Simulation summary

Q: What does HSE give for interstitial Co in hexagonal gallium mononitride (charge +2, spin 3/2, about C3v symmetry, nucleus: Co with 3 N at 2.04 Å and 6 Ga at 2.32 to 2.58 Å, part of the defect and with the most spin) (remark: transition-metal guests' couplings missed their lab check; the orbital term is left out, and may be large)?
A: The isotropic hyperfine coupling constant of ⁵⁹Co is -133 MHz and the axial hyperfine interaction constant b for Co-59 (A∥ = a + 2b) is 16.7 MHz.

Q: What does HSE give for Co on Si's site in 4H-SiC (P63mc) (4H polytype, charge -1, spin 2, on the hexagonal site of Si, about Cs symmetry, nucleus: Co with 4 C at 1.98 to 2.00 Å, part of the defect and with the most spin) (remark: transition-metal guests' couplings missed their lab check; the ground state is unsure; the orbital term is left out, and may be large)?
A: The isotropic hyperfine coupling constant of ⁵⁹Co is -90.7 MHz and the axial hyperfine interaction constant b for Co-59 (A∥ = a + 2b) is 40.9 MHz.

Task: estimate the PBEsol on HSE06 geometries result for a Co dopant on a Hf site in monoclinic hafnium(IV) oxide (P21/c) (charge 0, spin 5/2, about C1 symmetry, nucleus: Co with 6 O at 1.85 to 2.14 Å, part of the defect and with the most spin) (remark: transition-metal guests' couplings missed their lab check; a lower, rearranged state exists; the orbital term is left out, and may be large).
Answer: isotropic hyperfine coupling constant of ⁵⁹Co -108 MHz and axial hyperfine interaction constant b for Co-59 (A∥ = a + 2b) 14.4 MHz

Q: What does r²SCAN on HSE06 geometries give for a Co dopant on an In site in bixbyite diindium trioxide (charge +1, spin 1/2, on the In site with 6 O at a mean 2.18 Å, about S6 symmetry, nucleus: Co with 6 O at 1.94 Å, part of the defect and with the most spin) (remark: transition-metal guests' couplings missed their lab check; the orbital term is left out, and may be large; in a test radical the isotropic part was over 25% off the all-electron value)?
A: The isotropic hyperfine coupling constant of ⁵⁹Co is -85.6 MHz and the axial hyperfine interaction constant b for Co-59 (A∥ = a + 2b) is 91.9 MHz.

Task: estimate the HSE result for a Co dopant on a Ga site in β-gallium sesquioxide (C2/m) (charge -1, spin 3/2, on the Ga site with 6 O at a mean 2.00 Å, about Cs symmetry, nucleus: Co with 6 O at 2.00 to 2.18 Å, part of the defect and with the most spin) (remark: transition-metal guests' couplings missed their lab check; the orbital term is left out, and may be large).
Answer: isotropic hyperfine coupling constant of ⁵⁹Co -170 MHz and axial hyperfine interaction constant b for Co-59 (A∥ = a + 2b) -25.2 MHz